Crystal, Symmetry, System, observed, Theory, Remark, Result
BiSbSeTe2, -, free-standing 2D crystal, -, HSE06@PBE, doubtful, ionization potential 5.7 eV
FeCo4Cu3, Pmmm, +2% biaxial strain in the (100) plane, -, PET-OMat-S (machine-learned potential), -, elastic strain energy 3.919 meV per atom; mean biaxial stress (tension positive) 2.465 GPa
orthorhombic Rb2PbTe2, "Ibam, No. 72", +1.5% isotropic strain within the (001) plane, -, GGA-PBEsol, -, V/N 46 Å3/atom
monoclinic Pt2TaTe6, "C2/m, No. 12", -, -, r²SCAN+rVV10, -, calculated band gap 0.0 eV
orthorhombic CoPtSn8, "C222, No. 21", -, -, N12, doubtful: it includes the strain energy of another functional's geometry, formation energy from the elements -0.3 eV/atom
tetragonal Pd5PbP, "P4/mmm, No. 123", -, -, HSE06 hybrid DFT, doubtful: it includes the strain energy of another functional's geometry, formation energy from the elements -0.6 eV/atom
tetragonal Co2Al3, "I4/mmm, No. 139", at a pressure of 4.5 GPa, -, BLYP, -, average DOS within approximately ±0.2 eV of the Fermi level 0.459 states/eV per atom; spin polarization around the Fermi energy -5.82 %; largest on-site spin moment 0.503 Bohr magnetons
rhombohedral LuRhH6, "R-3m, No. 166", -, -, HSE06 hybrid DFT, -, calculated band gap 1.7 eV
PdCuSn, P4/nmm, -, -, MACE-MPA-0 (machine-learned potential), -, incompressibility 98 GPa
ScTi2Fe3, P4/mmm, -, -, SevenNet-l3i5 (machine-learned potential), -, C44 38.77 GPa; Hill-averaged Poisson ratio 0.343; polycrystalline longitudinal elastic wave velocity v_l 5.941 km/s; polycrystalline transverse sound velocity 2.906 km/s; elastic Debye temperature θ_D 406.6 K
monoclinic Sr2WTiO6, "C2/m, No. 12", -, -, r2SCAN meta-GGA, -, lattice constant a 9.667 Å; lattice parameter b 5.581 Å; length of lattice vector c 5.581 Å; mass per unit volume 6.793 g/cm3; ⟨d_NN⟩ 2.128 Å; angle between the a and c axes of the conventional cell 125.3 deg
orthorhombic ordered In0.8Al0.2P0.6As0.4, "Imm2, No. 44", -, -, MS0, -, calculated smallest valence-to-conduction band gap at the same k-point 0.818 eV
tetragonal MnCo3Pt2Ni2, "P-4m2, No. 115", -, -, PET-OMat-S (machine-learned potential), without LO-TO splitting, highest Γ-point phonon frequency 240 cm-1
TiMo2Al2, P4/mbm, -2.4% biaxial strain in the (110) plane, -, GGA-PBEsol, -, average DOS within approximately ±0.2 eV of the Fermi level 0.389 states/eV per atom; elastic strain energy 21.28 meV per atom; mean biaxial stress (tension positive) -9.635 GPa
tetragonal Hf5CrCo4, "P4/mmm, No. 123", -, -, HSE06 hybrid DFT, -, net magnetization 0.7 μB/atom
hexagonal BiF3, "P6_3/mmc, No. 194", at a pressure of 10 GPa, "BiF3 (cubic, Fm-3m) at ambient pressure: refractive index 1.74 (at 589 nm)", GGA-PBEsol, -, photon energy at which the absorption coefficient reaches 10 μm⁻¹ 5.499 eV; 589 nm reflectivity 12.14 %; index of refraction at 589 nm 2.070; k at 589 nm 0.000; k at 193 nm 1.342
trigonal ordered Sn0.375Ge0.3125Si0.3125, "P3m1, No. 156", -, -, SOGGA, -, V/N 26 Å3/atom
tetragonal YTi2S4I, "P4/mmm, No. 123", -, -, GGA-PBEsol, -, average DOS within approximately ±0.2 eV of the Fermi level 0.495 states/eV per atom
monoclinic C2N2O6S2, "C2/c, No. 15", at a pressure of 4.5 GPa, -, r²SCAN+D3(BJ), -, calculated smallest valence-to-conduction band gap at the same k-point 4.101 eV
rhombohedral Sr2PtLi, "R3m, No. 160", -, -, r²SCAN+SOC, doubtful: it includes the strain energy of another functional's geometry, formation energy from the elements -0.5 eV/atom
C11H12FIN4O3, P1, at 2 GPa, -, r²SCAN+D3(BJ), doubtful, hole eff. mass (directional harmonic avg.) 1.916 m_e
cubic TiFeCoGe, "F-43m, No. 216", -, -, MACE-MPA-0 (machine-learned potential), -, incompressibility 227 GPa
C10H24N2NiO6, C2, at 4 GPa, -, r²SCAN+rVV10, without LO-TO splitting, highest Γ-point phonon frequency 3651 cm-1
tetragonal CaSnTi2O6, "P4mm, No. 99", -, -, r²SCAN0, -, calculated band gap 3.0 eV
Mn3Pt7, C2/m, -2% uniaxial strain along [010], -, GGA-PBEsol, -, net magnetization 1.2 μB/atom
EuNiSn3, I4mm, -, -, GGA-PBEsol, "doubtful: the average over energy may be far from the value at the Fermi level itself, and can even change the other way", average DOS within approximately ±0.2 eV of the Fermi level 0.588 states/eV per atom; spin polarization around the Fermi energy 42.10 %
Ti2CoNiSi2, R3m, -, -, GGA-PBEsol, -, V/N 14 Å3/atom
rhombohedral Fe3Pb2, "R-3m, No. 166", -, -, MACE-MPA-0 (machine-learned potential), -, C44 35.33 GPa; Hill-averaged Poisson ratio 0.292; polycrystalline longitudinal elastic wave velocity v_l 3.091 km/s; polycrystalline transverse sound velocity 1.675 km/s; elastic Debye temperature θ_D 210.7 K
monoclinic GeWSSe3, "Pm, No. 6", keeping the SnWSSe3 lattice, -, DFT-LDA, -, average DOS within approximately ±0.2 eV of the Fermi level 0.214 states/eV per atom
monoclinic Cd3SnSi2O8, "C2/m, No. 12", keeping the Mg3SnSi2O8 lattice, -, HSE06 hybrid DFT, -, calculated smallest valence-to-conduction band gap at the same k-point 2.816 eV; median photon energy of the optical transitions 10.01 eV
triclinic Se2S, "P1, No. 1", -2.4% isotropic strain within the (001) plane, -, HSE06+D3, -, lattice constant a 5.704 Å; lattice parameter b 5.742 Å; length of lattice vector c 5.995 Å; mass per unit volume 3.322 g/cm3; ⟨d_NN⟩ 2.207 Å; minimum first-shell distance around S 2.181 Å
triclinic C6H6In2F2O4, "P-1, No. 2", at a pressure of 2 GPa, -, r²SCAN+D3(BJ)-ATM, -, electron effective mass m* 0.91 m_e